Q: What does a mean-field microkinetic model on r2SCAN+rVV10//rev-vdW-DF2 (worse than guessing on published processes) give for thermal ALD of tungsten films on W(110) from WO$_{2}$Cl$_{2}$, with NH$_{3}$ as the second reactant (doses: 10 Pa for 2 s then 100 Pa for 10 s, with 5 s purges) (remark: this model missed its lab check; saturation is unsure, as dense layers rebuild the surface; no growth of W; that may be false, as this functional puts deposition too far uphill)?
A: The net W gain per ALD cycle at a substrate temperature of 100 °C is 0.00 atoms/nm², the net W gain per ALD cycle at a substrate temperature of 200 °C is 0.00 atoms/nm², the net W gain per ALD cycle at a substrate temperature of 300 °C is 0.00 atoms/nm² and the net W gain per ALD cycle at a substrate temperature of 400 °C is 0.00 atoms/nm².